PBEsol on HSE06 geometries run on wurtzite AlN [P63mc], Ge on Al's site next to Ti on Al's site, charge +1, spin 1/2, about Cs symmetry, nucleus: Al with 4 N at 1.87 to 1.90 Å, 2.97 Å from the atom with the most spin, mean of 2 alike (remark: the isotropic part lacks core polarization) finished: ²⁷Al Fermi contact coupling A_iso = 6.71 MHz, ²⁷Al dipolar hyperfine coupling b (A_∥ = a_iso + 2b) = 0.56 MHz